IrMgSb (F-43m, cubic) | HISS | volume: 20 Å³ per atom
Ag2BaS3SeSi (P1, triclinic) | DFT-PBEsol | transverse speed of sound in a polycrystal: 1.885 km/s | elastic Debye temperature: 221.3 K